DFT results

crystal	case	method	bond order (Wiberg) of the Ga–P linkage to the departing fragment	central Ga atomic charge (IAO) [e]	leaving P atom charge (IAO) [e]
second transition state (TS2) of Ga–P bond oxidation by H$_2$O$_2$ in water, Ga(OH)$_2$(H$_2$O)–PH$_2$ GaP model cluster	1 further explicit water, etchant at 1 mol/L, multistep oxidation; at this point: 3 H transfers	ωB97M-V/SMD//B3LYP-D4	0.76	1.16	-0.03